DFT results

| Compound | System | Functional | Remark | Result |
|---|---|---|---|---|
| O dangling bond (backed by two Al) with F in place of the O near the interface of amorphous Al2O3 on monolayer WSe2 | 1.5 Å into the amorphous Al2O3 from interface 1 | r2SCAN+rVV10 | one site in one model; not checked against measurements | passivation reaction energy (negative if exothermic) exchanging atoms with F2 molecules and O2 molecules (Fermi level at mid-gap of monolayer WSe2) -2.16 eV |
| O dangling bond (backed by two Hf) with F in place of the O near the interface of amorphous HfO2 on monolayer MoS2 | 1.2 Å into the amorphous HfO2 from interface 2 | HSE06+D3(BJ) | one site in one model; not checked against measurements | passivation reaction energy (negative if exothermic) exchanging atoms with F2 molecules and O2 molecules (Fermi level at mid-gap of monolayer MoS2) -2.61 eV |